Calculated properties

O₂Si≡Si• centre near the SiO2/Si(111) interface, 1.4 Å into the amorphous SiO2 from interface 1, total charge +1, reaction: Si-H + H on an anion → bare Si + H2
functional: r2SCAN + transition-state theory with a kT/h prefactor
remark: one path at one site in one model; the same calculation in HSE06 missed its lab check
log10 of the zero-point-corrected reverse rate per second (at 125 °C): 6.8
log10 of the zero-point-corrected reverse rate per second (at 400 °C): 9.5